Relaxed structures from a DFT study of an adlayer of dmap on Al/Cu-terminated θ-CuAl2(101)

They can include metastable forms and reference structures, such as a clean host or a free molecule. Learned potentials proposed many of the starting structures, and made any amorphous part.

A slab (Al64C40Cu32H96N8O8), relaxed in rev-vdW-DF2 with the first 40 atoms held:
248
Lattice="14.366 0 0 -5.9777 13.0633 0 0 0 27.5" pbc="T T F"
Al 4.841 0.175 6
Al 9.481 1.808 6
Al -0.245 3.441 6
Al 4.395 5.074 6
Al 9.035 6.707 6
Al -0.691 8.339 6
Al 3.949 9.972 6
Al 8.589 11.605 6
Cu 0.677 1.055 6.348
Cu 5.317 2.688 6.348
Cu 9.958 4.321 6.348
Cu 0.232 5.954 6.348
Cu 4.872 7.587 6.348
Cu 9.512 9.22 6.348
Cu -0.214 10.852 6.348
Cu 4.426 12.485 6.348
Al 12.49 0.901 6.696
Al 2.764 2.534 6.696
Al 7.404 4.167 6.696
Al -2.322 5.8 6.696
Al 2.318 7.433 6.696
Al 6.958 9.066 6.696
Al -2.768 10.699 6.696
Al 1.872 12.332 6.696
Al 7.045 1.556 7.896
Al 11.685 3.189 7.896
Al 1.959 4.822 7.896
Al 6.599 6.455 7.896
Al -3.127 8.088 7.896
Al 1.513 9.721 7.896
Al 6.153 11.353 7.896
Al -3.573 12.986 7.896
Cu 4.492 1.402 8.244
Cu 9.132 3.035 8.244
Cu -0.594 4.668 8.244
Cu 4.046 6.301 8.244
Cu 8.686 7.934 8.244
Cu -1.04 9.567 8.244
Cu 3.6 11.2 8.244
Cu 8.24 12.833 8.244
Al 9.984 0.659 8.568
Al 0.287 2.284 8.622
Al 4.903 3.928 8.567
Al 9.592 5.551 8.63
Al -0.172 7.177 8.586
Al 4.498 8.808 8.631
Al 9.14 10.453 8.573
Al -0.571 12.082 8.61
Al 7.366 4.159 9.638
Al 12.443 0.841 9.675
Al 2.746 2.539 9.717
Al -2.313 5.726 9.717
Al 2.286 7.409 9.665
Al 6.985 9.016 9.668
Al -2.805 10.674 9.728
Al 1.879 12.298 9.791
Cu 3.633 0.152 10.165
Cu 8.252 1.774 10.174
Cu -1.482 3.359 10.239
Cu 3.142 5.034 10.195
Cu 7.813 6.67 10.185
Cu -1.934 8.286 10.159
Cu 2.734 9.916 10.196
Cu 7.378 11.542 10.187
Al -4.867 12.96 10.423
Al 5.734 1.536 10.49
Al 0.629 4.761 10.52
Al 5.229 6.46 10.515
Al 0.198 9.667 10.471
Al 4.828 11.327 10.505
Al 10.357 3.121 10.562
Al 9.838 8.185 10.621
Al 10.027 0.547 11.527
Al 4.907 3.836 11.516
Al -0.552 12.011 11.503
Al 9.463 5.458 11.635
Al -0.21 7.075 11.584
Al 0.226 2.157 11.651
Al 4.319 8.688 11.731
Al 9.075 10.5 11.742
Cu 6.418 9.988 11.824
Cu 6.928 5.25 11.911
Cu -2.817 6.851 11.876
Cu -3.057 11.695 11.949
Cu 7.468 0.323 12.016
Cu 12.137 1.776 11.982
Cu 1.82 8.5 11.954
Cu 2.338 3.578 12.054
Al 2.757 1.254 12.28
Al 7.525 2.998 12.276
Al 2.509 6.265 12.338
Al 11.948 4.49 12.447
Al -2.235 9.445 12.384
Al 6.862 7.699 12.549
Al 1.885 11.01 12.506
Al 6.97 12.554 12.554
O 8.458 11.525 13.22
O 2.749 0.031 13.569
O 7.46 1.834 13.607
O 2.468 5.074 13.635
O -1.839 9.371 14.072
H 4.696 10.904 14.07
H 9.998 1.776 14.181
O 11.936 4.522 14.186
O 2.165 11.106 14.223
H 4.272 12.627 14.241
H -0.074 3.204 14.342
H 4.449 3.322 14.327
O 7.1 7.71 14.276
H 8.812 5.733 14.425
H -0.927 6.808 14.352
H 8.963 9.117 14.428
H 5.159 0.659 14.47
H -3.937 10.152 14.503
H -0.879 11.935 14.478
H 4.956 5.005 14.61
C 8.556 11.228 14.629
C 4.886 11.816 14.649
N 6.313 12.159 14.558
H 2.72 8.537 14.732
H 6.737 10.097 14.66
H 11.923 1.116 14.931
C 7.977 1.714 14.944
H 9.453 3.313 14.881
C 2.851 4.66 14.949
H 0.246 8.027 14.927
C 9.411 10.012 14.889
C -2.771 12.894 14.908
C 9.406 2.218 15
C 4.293 4.202 14.973
C -1.258 12.844 14.971
H 0.034 4.791 15.136
C 7.123 11.039 15.085
H -5.362 12.114 15.111
H 7.951 0.64 15.191
C -0.383 3.779 15.232
H 2.191 3.818 15.217
C -0.711 7.533 15.153
C -1.827 8.561 15.239
H -3.161 11.912 15.217
H 13.588 0.617 15.298
H 12.067 2.82 15.312
C 12.467 3.845 15.305
H -2.797 8.027 15.323
H 0.819 9.988 15.302
C 12.534 0.313 15.351
C 8.684 6.259 15.384
C 7.305 6.904 15.429
C 1.844 10.386 15.401
H 3.065 1.879 15.55
H 6.541 6.102 15.467
H 9.486 7.01 15.468
H 1.512 1.009 15.558
H 6.013 2.123 15.643
C 2.768 9.196 15.613
H 7.072 3.545 15.679
H 4.609 11.653 15.704
C 2.599 0.914 15.807
H 1.632 6.218 15.829
H 3.371 6.564 15.811
H 3.818 9.498 15.751
C 7.027 2.453 15.896
H 9.877 1.942 15.956
H 4.582 3.937 16
C 2.626 5.767 15.984
H 9.479 9.835 15.973
H -0.933 12.833 16.023
H 0.051 3.3 16.123
H -0.602 6.972 16.092
H 8.81 5.514 16.182
H 7.039 10.993 16.188
H -2.426 10.336 16.256
H 12.249 0.134 16.404
H 6.101 8.351 16.395
C -1.685 9.541 16.434
H -0.694 10.014 16.373
H 1.046 12.126 16.36
H -2.218 5.625 16.475
H 2.444 8.621 16.493
H 10.828 4.439 16.568
C 11.938 4.548 16.566
C 7.048 7.839 16.631
C 1.827 11.384 16.576
H 2.781 11.949 16.602
H 7.839 8.622 16.653
N 2.803 0.685 17.234
H -3.549 11.664 17.242
H 12.943 2.087 17.272
N 7.255 2.168 17.318
N 2.757 5.224 17.343
H 9.084 3.228 17.407
H 4.783 5.818 17.535
H 5.311 1.38 17.625
H 2.923 2.763 17.624
H 0.682 4.833 17.564
H -3.406 7.575 17.588
H -4.994 12.674 17.595
C -3.888 12.582 17.735
N -1.846 4.075 17.825
N -1.865 9.072 17.798
H -3.95 9.262 17.803
N 1.548 10.766 17.876
C 2.417 1.862 18.002
H 1.318 2.048 17.954
H 11.317 2.299 18.001
C 12.378 2.643 18.03
C 8.138 3.137 17.953
H 7.67 4.147 18.006
H 8.784 6.272 17.982
N 6.889 7.226 17.951
H 3.462 9.898 18.041
C 6.001 2.115 18.064
H 5.486 3.103 18.096
C 1.527 5.262 18.118
C 3.843 5.813 18.104
H -0.755 7.243 18.086
C -3.172 8.538 18.095
H 0.181 8.773 18.104
H -0.326 11.699 18.138
H 1.257 6.298 18.424
H 3.615 6.86 18.41
C -0.778 8.311 18.384
H 5.177 8.381 18.37
C 8.15 6.906 18.61
C 2.76 10.496 18.635
C 0.619 11.553 18.68
H -2.263 5.879 18.82
C 6.144 8.127 18.822
H -3.692 12.471 18.811
H 8.722 7.826 18.864
H 3.281 11.435 18.94
H 1.033 12.55 18.948
H 12.791 2.376 19.014
H 8.369 2.814 18.98
H 1.656 4.669 19.039
C 11.955 4.8 18.954
H 4.012 5.231 19.026
H 6.699 9.077 19.014
H 2.687 1.718 19.06
H 6.205 1.815 19.104
H 10.861 4.617 19.077
H -3.262 8.369 19.18
H 7.947 6.364 19.546
H -0.868 8.335 19.485
H 2.514 9.929 19.547
H 0.39 11.009 19.61
H 5.959 7.644 19.793
H -1.907 4.492 19.883

A slab (Al64C40Cu32H96N8O8), relaxed in rev-vdW-DF2 with the first 40 atoms held:
248
Lattice="14.366 0 0 -5.9777 13.0633 0 0 0 27.5" pbc="T T F"
Al 4.841 0.175 6
Al 9.481 1.808 6
Al -0.245 3.441 6
Al 4.395 5.074 6
Al 9.035 6.707 6
Al -0.691 8.339 6
Al 3.949 9.972 6
Al 8.589 11.605 6
Cu 0.677 1.055 6.348
Cu 5.317 2.688 6.348
Cu 9.958 4.321 6.348
Cu 0.232 5.954 6.348
Cu 4.872 7.587 6.348
Cu 9.512 9.22 6.348
Cu -0.214 10.852 6.348
Cu 4.426 12.485 6.348
Al 12.49 0.901 6.696
Al 2.764 2.534 6.696
Al 7.404 4.167 6.696
Al -2.322 5.8 6.696
Al 2.318 7.433 6.696
Al 6.958 9.066 6.696
Al -2.768 10.699 6.696
Al 1.872 12.332 6.696
Al 7.045 1.556 7.896
Al 11.685 3.189 7.896
Al 1.959 4.822 7.896
Al 6.599 6.455 7.896
Al -3.127 8.088 7.896
Al 1.513 9.721 7.896
Al 6.153 11.353 7.896
Al -3.573 12.986 7.896
Cu 4.492 1.402 8.244
Cu 9.132 3.035 8.244
Cu -0.594 4.668 8.244
Cu 4.046 6.301 8.244
Cu 8.686 7.934 8.244
Cu -1.04 9.567 8.244
Cu 3.6 11.2 8.244
Cu 8.24 12.833 8.244
Al 9.975 0.659 8.575
Al 0.286 2.285 8.613
Al 4.894 3.929 8.575
Al 9.577 5.547 8.628
Al -0.176 7.188 8.582
Al 4.509 8.808 8.64
Al 9.162 10.45 8.595
Al -0.577 12.087 8.606
Al 7.36 4.152 9.626
Al 12.45 0.847 9.674
Al 2.738 2.537 9.713
Al -2.324 5.736 9.689
Al 2.29 7.412 9.671
Al 6.996 9.028 9.687
Al -2.766 10.694 9.741
Al 1.874 12.294 9.804
Cu 3.622 0.167 10.184
Cu 8.241 1.772 10.182
Cu -1.483 3.383 10.222
Cu 3.135 5.029 10.206
Cu 7.803 6.659 10.178
Cu -1.963 8.3 10.178
Cu 2.725 9.924 10.179
Cu 7.38 11.545 10.175
Al -4.872 12.96 10.434
Al 5.74 1.524 10.487
Al 10.351 3.155 10.54
Al 0.628 4.765 10.52
Al 5.208 6.451 10.519
Al 0.17 9.688 10.488
Al 4.801 11.371 10.498
Al 9.798 8.162 10.609
Al 10.018 0.591 11.53
Al 4.869 3.801 11.546
Al -0.235 7.092 11.542
Al -0.572 12.022 11.505
Al 0.228 2.174 11.617
Al 9.438 5.43 11.656
Al 4.301 8.698 11.733
Cu 6.364 10.045 11.82
Al 9.024 10.534 11.821
Cu 12.111 1.843 11.949
Cu 6.907 5.232 11.895
Cu -2.843 6.8 11.858
Cu 1.813 8.525 11.939
Cu 7.487 0.282 12.043
Cu -3.108 11.724 11.966
Cu 2.334 3.597 12.084
Al 2.761 1.278 12.318
Al 7.502 2.985 12.263
Al 2.36 6.252 12.337
Al 6.947 7.756 12.401
Al -2.645 9.382 12.366
Al 11.966 4.48 12.499
Al 6.832 12.606 12.51
Al 1.76 10.958 12.636
O 8.275 11.577 13.242
O 2.7 0.043 13.601
O 7.437 1.848 13.612
O 2.335 5.173 13.743
H 5.05 4.997 14.016
O -2.255 9.208 14.034
H 4.495 11.14 14.029
O 7.33 7.753 14.094
H 4.099 12.873 14.149
O 12.035 4.429 14.232
H -0.329 2.598 14.28
H -0.751 6.807 14.28
H 0.111 8.367 14.329
H 5.128 0.734 14.409
H 9.427 6.271 14.44
O 1.943 11.039 14.368
H -0.855 12.012 14.363
H 9.822 1.908 14.502
H 4.446 6.595 14.531
N 6.123 12.377 14.53
H 0.277 4.238 14.578
H 8.738 9.302 14.649
C 4.689 12.06 14.592
H 11.865 1.388 14.704
H -4.154 10.307 14.672
H 6.513 10.319 14.744
C 8.352 11.412 14.676
C 4.49 5.526 14.804
H 3.019 8.598 14.805
C -0.572 7.709 14.889
C -2.752 12.889 14.916
C -1.237 12.892 14.904
C 7.728 1.904 15.019
C -0.293 3.409 15.026
C 3.083 4.977 14.955
H 9.23 3.485 15.056
H 3.115 3.885 15.126
H 6.996 5.988 15.13
C 9.188 10.219 15.055
C 6.91 11.275 15.128
H -5.564 12.336 15.078
C 9.153 2.397 15.225
C 7.536 6.946 15.242
C -1.873 8.445 15.165
H -3.094 11.886 15.215
C 12.335 0.571 15.265
H 13.408 0.78 15.347
H 5.681 2.498 15.332
H 6.838 3.84 15.291
H 7.625 0.87 15.395
C -1.697 3.884 15.373
C 9.021 6.636 15.398
H -2.671 7.711 15.39
H 2.864 1.87 15.52
H 0.98 9.687 15.59
C 1.909 10.281 15.563
H 4.379 11.935 15.641
H 1.483 0.774 15.735
C 6.675 2.822 15.689
H 12.054 3.04 15.741
H 5.053 5.44 15.743
H 9.593 7.529 15.688
C 3.054 9.282 15.669
H 4.043 9.758 15.687
H -0.067 7.401 15.813
C 2.592 0.853 15.858
H 0.261 3.048 15.906
H 1.291 5.704 15.903
H -0.839 12.862 15.928
H 5.868 7.984 16.029
C 2.361 5.633 16.145
H 9.2 5.847 16.143
H 9.513 2.176 16.241
H -2.625 10.139 16.193
H -0.859 10.051 16.201
H 9.236 10.134 16.153
H 6.815 11.287 16.231
H 11.896 0.505 16.278
H -2.492 5.657 16.302
H 2.737 6.674 16.25
C -1.778 9.455 16.339
H -0.73 5.497 16.45
C 6.878 7.74 16.393
C -1.678 4.942 16.508
H 7.418 8.709 16.505
H 2.933 8.692 16.589
H 0.863 11.81 16.627
C 1.81 11.265 16.747
H 2.614 12.029 16.67
N 6.626 2.908 17.138
H 4.259 3.803 17.065
H 7.862 4.589 17.218
N 2.966 0.725 17.265
H -2.364 11.771 17.327
H 5.413 1.216 17.436
N 2.477 4.91 17.419
H 2.132 2.627 17.65
H 10.866 3.121 17.734
N 6.731 7.085 17.693
H -3.334 7.459 17.717
N -1.839 9.008 17.723
H -4.116 11.988 17.66
H 7.158 0.943 17.824
C 6.324 1.681 17.842
C 7.649 3.685 17.801
C 3.835 4.516 17.783
H -3.93 9.147 17.803
C -3.1 12.436 17.791
H -1.061 2.468 17.874
N -1.837 4.474 17.883
H 10.469 4.857 17.912
H 4.54 5.367 17.868
H -0.828 7.128 17.926
H 4.716 7.681 17.879
H 0.223 8.595 17.858
H 8.597 3.129 17.968
H 0.143 3.782 18.027
H 8.786 6.66 17.976
H 3.902 10.245 18.001
H 1.079 1.249 18.107
C 2.135 1.611 18.068
C -3.123 8.472 18.125
N 1.825 10.607 18.057
C 11.179 4.075 18.217
H 0.844 5.952 18.249
C -0.739 8.194 18.212
C -0.872 3.477 18.31
C 5.658 7.726 18.444
C 1.889 5.71 18.485
C 7.947 7.133 18.494
H -0.188 11.032 18.518
H 2.432 6.669 18.648
H 8.24 8.183 18.734
H 5.881 8.798 18.662
C 3.139 10.644 18.681
H 3.803 4.006 18.759
H 7.278 4.005 18.79
H 6.125 1.916 18.902
H -2.886 12.461 18.869
C 0.81 11.113 18.972
H 3.44 11.681 18.965
H 2.518 1.65 19.1
H -3.16 8.393 19.224
H 11.092 3.933 19.306
H -0.731 8.225 19.316
H 0.986 12.171 19.27
H -0.915 3.37 19.406
H 1.906 5.142 19.428
H 7.786 6.599 19.443
H 5.511 7.21 19.405
H 3.139 10.028 19.593
H 0.809 10.502 19.888

A slab (Al64C40Cu32H96N8O8), relaxed in rev-vdW-DF2 with the first 40 atoms held:
248
Lattice="14.366 0 0 -5.9777 13.0633 0 0 0 27.5" pbc="T T F"
Al 4.841 0.175 6
Al 9.481 1.808 6
Al -0.245 3.441 6
Al 4.395 5.074 6
Al 9.035 6.707 6
Al -0.691 8.339 6
Al 3.949 9.972 6
Al 8.589 11.605 6
Cu 0.677 1.055 6.348
Cu 5.317 2.688 6.348
Cu 9.958 4.321 6.348
Cu 0.232 5.954 6.348
Cu 4.872 7.587 6.348
Cu 9.512 9.22 6.348
Cu -0.214 10.852 6.348
Cu 4.426 12.485 6.348
Al 12.49 0.901 6.696
Al 2.764 2.534 6.696
Al 7.404 4.167 6.696
Al -2.322 5.8 6.696
Al 2.318 7.433 6.696
Al 6.958 9.066 6.696
Al -2.768 10.699 6.696
Al 1.872 12.332 6.696
Al 7.045 1.556 7.896
Al 11.685 3.189 7.896
Al 1.959 4.822 7.896
Al 6.599 6.455 7.896
Al -3.127 8.088 7.896
Al 1.513 9.721 7.896
Al 6.153 11.353 7.896
Al -3.573 12.986 7.896
Cu 4.492 1.402 8.244
Cu 9.132 3.035 8.244
Cu -0.594 4.668 8.244
Cu 4.046 6.301 8.244
Cu 8.686 7.934 8.244
Cu -1.04 9.567 8.244
Cu 3.6 11.2 8.244
Cu 8.24 12.833 8.244
Al 10.013 0.663 8.589
Al 0.335 2.274 8.621
Al 4.974 3.933 8.62
Al 9.564 5.547 8.565
Al -0.192 7.192 8.583
Al 4.467 8.818 8.565
Al 9.113 10.452 8.582
Al -0.586 12.088 8.601
Al 12.486 0.821 9.695
Al -2.409 5.738 9.746
Al 2.291 7.44 9.692
Al 6.93 8.973 9.661
Al -2.775 10.684 9.665
Al 1.87 12.278 9.722
Al 2.773 2.533 9.773
Al 7.423 4.179 9.8
Cu 3.619 0.16 10.195
Cu 8.288 1.806 10.223
Cu -1.411 3.373 10.21
Cu 3.209 5.069 10.194
Cu 7.837 6.633 10.183
Cu -1.982 8.322 10.195
Cu 2.708 9.916 10.153
Cu 7.349 11.489 10.219
Al 10.477 3.121 10.438
Al 0.714 4.796 10.449
Al 5.752 1.544 10.505
Al 5.24 6.623 10.495
Al 0.136 9.776 10.534
Al -4.886 12.911 10.474
Al 9.784 8.15 10.611
Al 4.816 11.279 10.552
Al -0.166 7.143 11.487
Al 10.021 0.563 11.566
Al 0.333 2.171 11.579
Al 4.968 3.858 11.553
Al 9.577 5.399 11.604
Al -0.654 12.084 11.612
Al 4.223 8.741 11.791
Cu 7.479 0.273 11.918
Cu 12.165 1.823 11.949
Cu 6.431 9.841 11.887
Cu -3.149 11.746 11.926
Cu 2.407 3.598 12.013
Cu 6.779 5.457 12.016
Cu -2.764 6.806 11.967
Cu 1.777 8.626 12.011
Al 8.955 10.594 11.954
Al 2.505 6.35 12.299
Al 7.591 3.027 12.359
Al -1.476 4.734 12.355
Al -2.858 9.42 12.365
Al 2.88 1.247 12.51
Al 6.602 12.539 12.538
Al 1.51 11 12.838
O 8.974 4.228 13.016
Al 6.543 7.695 13.149
O 8.139 11.73 13.301
O 2.357 5.11 13.569
O -2.776 8.199 13.677
H 4.543 10.539 14.049
O -1.215 4.597 14.084
H 3.779 12.158 14.077
O 3.169 1.22 14.24
H 0.654 2.89 14.205
H 4.88 5.074 14.19
H -0.152 7.336 14.198
H 5.723 1.377 14.27
H 9.308 1.684 14.405
N 7.409 2.628 14.424
H 12.388 2.705 14.421
C 9.134 4.358 14.447
H 10.387 6.109 14.355
H -0.392 9.088 14.437
H -1.968 11.648 14.448
H 7.917 0.573 14.535
H 8.651 6.453 14.549
H 5.344 3.087 14.562
O 1.422 11.283 14.567
C 4.508 11.505 14.574
N 5.833 12.14 14.556
H 9.955 3.678 14.745
H -4.135 10.93 14.721
C 8.213 11.656 14.735
H 11.097 1.05 14.769
C 6.033 2.275 14.816
H 7.046 4.66 14.805
C 9.465 5.774 14.847
C -0.626 8.09 14.843
H 8.988 9.657 14.816
C 8.32 1.543 14.859
C -1.316 3.447 14.917
C 2.84 4.923 14.909
H 4.221 6.576 14.857
C -2.117 7.887 14.918
O 6.513 7.946 14.889
H 6.637 10.218 14.877
C 7.815 3.907 15.049
C 4.249 5.482 14.995
C 0.065 2.832 15.134
H 2.836 3.832 15.091
H -2.304 6.816 15.107
H 8.471 12.67 15.099
H 1.976 8.786 15.172
C 9.262 10.667 15.16
C 6.827 11.254 15.2
H -0.822 12.758 15.215
C 3.077 0.332 15.341
C 11.715 0.335 15.319
C -1.825 12.32 15.311
H -3.89 12.907 15.324
H 0.017 1.766 15.408
H 0.877 5.608 15.437
H 12.706 0.774 15.451
H 4.189 11.35 15.617
H -2.608 9.79 15.75
C 1.249 10.704 15.847
H 5.999 2.08 15.903
H 0.614 3.362 15.928
H 11.542 4.567 15.913
C 1.881 5.61 15.893
H 9.6 5.843 15.938
H -0.193 8.006 15.851
H 8.413 1.555 15.961
H 4.728 5.276 15.963
H 2.194 6.673 16.002
H -3.86 8.546 15.97
C -2.77 8.735 16.011
C 2.097 9.455 16.037
H 0.184 10.428 15.963
H 7.875 3.793 16.148
H 3.159 9.709 16.124
C 12.369 3.914 16.218
H 8.723 7.845 16.224
H -1.852 11.738 16.243
H 11.271 0.145 16.313
C 6.579 7.616 16.267
H 9.365 10.646 16.255
H 6.731 11.306 16.302
H 6.514 6.513 16.377
H 5.258 9.264 16.499
C 3.158 1.149 16.643
H 2.414 1.973 16.602
H 4.154 1.614 16.691
H 2.574 12.194 16.652
H -1.27 4.548 16.773
H 4.451 7.715 16.806
H 0.849 12.624 16.779
C 7.89 8.087 16.888
C 1.578 11.784 16.891
C 5.387 8.287 16.989
H 1.809 8.917 16.953
N 11.815 2.868 17.085
H 7.874 9.17 17.064
N 1.764 4.963 17.209
H -2.129 6.444 17.222
H 9.941 3.814 17.267
H 3.604 3.927 17.267
H -4.912 12.745 17.268
H -0.727 1.839 17.353
N -2.261 8.541 17.371
H 0.015 6.064 17.587
N 2.99 0.321 17.843
C 12.818 2.257 17.946
C 10.725 3.38 17.904
C 3.027 4.651 17.857
C -2.556 7.21 17.879
H 8.068 7.605 17.861
H -2.623 10.557 17.902
H 3.656 5.551 18.03
H 10.713 7.021 17.961
C 0.957 5.799 18.086
H -0.026 9.98 18.109
C 1.59 0.073 18.151
C -2.837 9.542 18.265
H 4.741 10.463 18.343
N 1.618 11.303 18.267
H 1.471 6.751 18.357
N 5.609 8.549 18.41
H -3.943 9.433 18.363
H 1.065 0.997 18.485
H 12.362 1.442 18.53
H 10.28 2.557 18.485
H 11.055 4.164 18.625
H -1.105 2.991 18.66
C 0.318 10.826 18.721
H -0.462 11.62 18.677
H 4.729 1.039 18.779
H 2.82 4.192 18.836
H 6.251 6.579 18.808
H 3.134 12.646 18.824
H -2.116 7.087 18.881
H 3.611 9.2 18.894
C 4.673 9.534 18.929
C 3.665 0.876 19.005
H 0.723 5.257 19.016
H -4.47 12.387 18.954
C 2.127 12.337 19.15
H 7.457 0.184 19.168
C 5.59 7.35 19.231
H 3.225 1.842 19.342
H 4.571 6.913 19.328
H -2.4 9.433 19.27
H 3.599 0.167 19.845
H 0.399 10.48 19.764
H 4.926 9.765 19.975
H 5.951 7.588 20.244
H 2.199 11.952 20.178
